Calculations on a (11-20)-oriented CdZnSeTe surface in R3m (12.7 Å film) with PBE yield a calculated energy band gap of 1.2 eV.

With HSE06@PBE, we obtain for the magnesium zinc oxide MgZnO2 in R-3m a calculated energy band gap of 4.2 eV. As measured, Mg0.5Zn0.5O (alloy) has a band gap of 4.5 eV (film).